DFT results

1. Li10Ga2SeS7 (P-1), middle pair: DFT-LDA (remark: doubtful: it includes the strain energy of another functional's geometry) interaction energy of the pair (negative for attraction) -0.006 eV
2. SnW2MoS8 (#25): rev-vdW-DF2 density of states within about 0.4 eV of the Fermi level 0.220 states/eV per atom
3. U4Te3O4 (I4/mmm): PBEsol+U (remark: doubtful) density of states within about 0.4 eV of the Fermi level 0.587 states/eV per atom, spin polarisation near the Fermi level 93.22 %
4. NpI3(0001) (#176), 9.1 Å film: optPBE-vdW (remark: not the ground state; doubtful: it includes the strain energy of another functional's geometry) surface energy 0.19 J/m²
5. Ca3InO(11-20) (#194), 10.2 Å film: HSE06 hybrid DFT (remark: doubtful: it includes the strain energy of another functional's geometry) surface energy 0.90 J/m²
6. Mg2NiO4 (Imma), Pd substituting for Ni, 1 in 8: HSE06 hybrid DFT (remark: doubtful: it includes the strain energy of another functional's geometry) substitution energy 0.87 eV
7. Sr2Zn4GaSn3 (#115), neutral v_Sr, 30-atom cell: GGA-PBEsol mean outward shift of the defect site's first shell of neighbours -0.024 Å, largest shift of a host atom 0.082 Å
8. SrTe(10-10) (#194), 4.0 Å film: G0W0+BSE binding energy of the lowest direct exciton 1.120 eV, energy of the lowest bright exciton 3.162 eV
9. Zr2TiNi4Si4 (#44): PET-OMat-S (machine-learned potential) shear modulus (Hill average) 99.31 GPa, Young's modulus (Hill average) 248.2 GPa, highest zone-centre vibration of the computed cell 415.2 cm⁻¹, energy of mixing from Ti3Ni4Si4 and Zr3Ni4Si4 in the Immm structure -5.375 meV/atom, Poisson's ratio (Hill average) 0.250, longitudinal speed of sound in a polycrystal 6.887 km/s
10. ordered Sr0.8Ca0.2S (#139): GGA-PBEsol lowest optical phonon at the zone centre (negative if imaginary) 53.72 cm⁻¹
11. Mg2ZnBN3 (#194): GGA-PBEsol elastic constant C13 58.61 GPa, elastic constant C33 248.7 GPa, elastic constant C44 22.31 GPa, Poisson's ratio (Hill average) 0.346
12. MnFeAu4Zn2 (P4/mmm): PBEsol+DMFT largest lasting moment of a d shell in the paramagnet 3.646 μB, largest instantaneous moment of a d shell 3.749 μB
13. Nb2CuCS2 (P3m1), (11-20) surface, 6.6 Å film: HSEsol density of states within about 0.2 eV of the Fermi level 0.136 states/eV per atom
14. 2H-NbTe2 (P63/mmc), sheet, 2 layers: BEEF-vdW calculated band gap 0.00 eV [experiment: bulk NbTe2 (C2/m): band gap 0 eV (a metal, no gap)]
15. LaCoBN (#129), Al_B, 1 in 8: r2SCAN meta-GGA substitution energy 1.11 eV
16. ScMoC2 (P63/mmc), (11-20) surface, 7.8 Å film: HSE06 hybrid DFT work function 3.60 eV
17. Zr2Ir2CoNiAl2 (#115): PBEsol+DMFT largest lasting moment of a d shell in the paramagnet 0.792 μB, largest instantaneous moment of a d shell 1.553 μB
18. Al2PN (#123): DFT-LDA (remark: doubtful: it includes the strain energy of another functional's geometry) energy of mixing from AlN and AlP in the Fm-3m structure 628.1 meV/atom
19. YRuSi (P4/nmm), Ti substituting for Ru, 1 in 8: r2SCAN meta-GGA substitution energy 1.29 eV
20. NbW3Mo2 (Imma), (010) surface, 9.5 Å film: GGA-PBEsol work function 4.26 eV
21. Mn2Ge(001) (#139), 18.4 Å film: DFT-LDA calculated band gap 0.00 eV
22. Cu2CdGeSe2Te2 (#42), Bi_Te, 1 in 8: r²SCAN+SOC (remark: doubtful: it includes the strain energy of another functional's geometry) substitution energy 1.26 eV
23. Ni7Zn3 (#12): GGA-PBEsol shortest distance between two atoms 2.435 Å
24. Ti2Sn3S6Se4 (#12), 2D slab, 1 layer: HSE03 work function 6.15 eV